{"compound": "Pd2Si", "space_group": "P-62m", "system": "He migration by the interstitial mechanism, at the highest saddle for diffusion in three dimensions, He next to 4 Pd and 1 Si", "method": "r2SCAN", "shortest helium-palladium distance [angstrom]": 1.94, "shortest helium-silicon distance [angstrom]": 2.22, "distance between the He atom and the closest Pd site of the perfect lattice [angstrom]": 1.64, "jump length λ of the helium atom [angstrom]": 3.53}